Calculations on YSc2Au6 in C2/m with r2SCAN yield a mean Bader basin volume (Y) of 13.6 Å³, a mean Bader basin volume (Sc) of 10.7 Å³ and a mean Bader basin volume (Au) of 23.2 Å³.
Calculations on Ca2 Ir4 Si3 Zn1 in #115 with r2SCAN yield a mean Bader basin volume (Ca) of 12.5 Å³, a mean Bader basin volume (Ir) of 24.5 Å³, a mean Bader basin volume (Zn) of 12.3 Å³ and a mean Bader basin volume (Si) of 11.2 Å³.
With r2SCAN, we obtain for Au1 Ba1 Mg4 in #51 a mean Bader basin volume (Ba) of 33.1 Å³, a mean Bader basin volume (Mg) of 18.3 Å³ and a mean Bader basin volume (Au) of 57.1 Å³.
With r2SCAN, we obtain for B2 Ca1 Pd1 Pt6 Sr2 in #166 a mean Bader basin volume (Sr) of 17.4 Å³, a mean Bader basin volume (Ca) of 12.3 Å³, a mean Bader basin volume (Pd) of 20.8 Å³, a mean Bader basin volume (Pt) of 20.9 Å³ and a mean Bader basin volume (B) of 6.3 Å³.
With r2SCAN+rVV10, we obtain for BeSnCl4 in Pmn21 a mean Bader basin volume (Be) of 1.8 Å³, a mean Bader basin volume (Sn) of 24.1 Å³ and a mean Bader basin volume (Cl) of 31.2 Å³.
With r2SCAN, we obtain for Ba4Pt3 in I-43d a mean Bader basin volume (Ba) of 27.7 Å³ and a mean Bader basin volume (Pt) of 38.4 Å³.
With r2SCAN, we obtain for Mo1 Nb1 Zr1 in #74 a mean Bader basin volume (Zr) of 16.0 Å³, a mean Bader basin volume (Nb) of 19.4 Å³ and a mean Bader basin volume (Mo) of 22.1 Å³.
With r2SCAN, we obtain for As2 Hf1 Ti1 in #186 a mean Bader basin volume (Hf) of 14.0 Å³, a mean Bader basin volume (Ti) of 10.5 Å³ and a mean Bader basin volume (As) of 24.8 Å³.
With r2SCAN, we obtain for Li1 Na2 Np1 S4 in #10 a mean Bader basin volume (Na) of 9.2 Å³, a mean Bader basin volume (Li) of 3.9 Å³, a mean Bader basin volume (Np) of 18.1 Å³ and a mean Bader basin volume (S) of 32.4 Å³.
Calculations on Ga12 In1 Zn6 in #166 with r2SCAN yield a mean Bader basin volume (Zn) of 15.5 Å³, a mean Bader basin volume (In) of 25.1 Å³ and a mean Bader basin volume (Ga) of 18.6 Å³.
With r2SCAN, we obtain for Cu5 Pd6 Sc1 in #65 a mean Bader basin volume (Sc) of 9.4 Å³, a mean Bader basin volume (Pd) of 16.5 Å³ and a mean Bader basin volume (Cu) of 11.4 Å³.
With r2SCAN, we obtain for Cu4 Ga4 Sr3 in #217 a mean Bader basin volume (Sr) of 19.7 Å³, a mean Bader basin volume (Cu) of 17.1 Å³ and a mean Bader basin volume (Ga) of 24.9 Å³.
Calculations on V8Ga2Al in C2/m with r2SCAN yield a mean Bader basin volume (V) of 13.1 Å³, a mean Bader basin volume (Ga) of 17.3 Å³ and a mean Bader basin volume (Al) of 13.9 Å³.
With r2SCAN+rVV10, we obtain for P1 S1 Sc1 Se3 in #2 a mean Bader basin volume (Sc) of 10.9 Å³, a mean Bader basin volume (P) of 13.5 Å³, a mean Bader basin volume (Se) of 32.3 Å³ and a mean Bader basin volume (S) of 26.9 Å³.
With r2SCAN, we obtain for Ga4 Ni3 Pt1 Y2 in #115 a mean Bader basin volume (Y) of 15.2 Å³, a mean Bader basin volume (Ni) of 16.0 Å³, a mean Bader basin volume (Pt) of 23.1 Å³ and a mean Bader basin volume (Ga) of 15.7 Å³.
Calculations on ZnAl2VO6 in C2/c with r2SCAN+U yield a mean Bader basin volume (Zn) of 10.3 Å³, a mean Bader basin volume (Al) of 3.5 Å³, a mean Bader basin volume (V) of 7.2 Å³ and a mean Bader basin volume (O) of 14.0 Å³.
With r2SCAN, we obtain for Al1 Ga3 Zr3 in #12 a mean Bader basin volume (Zr) of 16.5 Å³, a mean Bader basin volume (Ga) of 22.6 Å³ and a mean Bader basin volume (Al) of 12.6 Å³.
With r2SCAN, we obtain for B1 Ir2 Sc1 Si1 in #107 a mean Bader basin volume (Sc) of 10.3 Å³, a mean Bader basin volume (Ir) of 19.6 Å³, a mean Bader basin volume (Si) of 10.5 Å³ and a mean Bader basin volume (B) of 9.0 Å³.
Calculations on B2 Hf2 Ru5 Zr1 in #127 with r2SCAN yield a mean Bader basin volume (Hf) of 12.7 Å³, a mean Bader basin volume (Zr) of 12.2 Å³, a mean Bader basin volume (Ru) of 17.3 Å³ and a mean Bader basin volume (B) of 7.8 Å³.
With r2SCAN, we obtain for Al1 Cr1 In2 S6 in #15 a mean Bader basin volume (In) of 18.3 Å³, a mean Bader basin volume (Al) of 4.7 Å³, a mean Bader basin volume (Cr) of 10.1 Å³ and a mean Bader basin volume (S) of 26.3 Å³.
With r2SCAN+rVV10, we obtain for Cl6 Fr1 I1 in #166 a mean Bader basin volume (Fr) of 40.0 Å³, a mean Bader basin volume (I) of 16.9 Å³ and a mean Bader basin volume (Cl) of 32.7 Å³.
With r2SCAN, we obtain for Ca1 La3 Sn12 in #123 a mean Bader basin volume (Ca) of 14.4 Å³, a mean Bader basin volume (La) of 23.0 Å³ and a mean Bader basin volume (Sn) of 29.6 Å³.
Calculations on cubic CaTiO3 in Pm-3m with r2SCAN yield a mean Bader basin volume (Ca) of 12.2 Å³, a mean Bader basin volume (Ti) of 6.4 Å³ and a mean Bader basin volume (O) of 12.8 Å³.
With r2SCAN+U, we obtain for Be2 F8 Tl1 V1 in #148 a mean Bader basin volume (Tl) of 31.0 Å³, a mean Bader basin volume (Be) of 1.3 Å³, a mean Bader basin volume (V) of 7.7 Å³ and a mean Bader basin volume (F) of 14.9 Å³.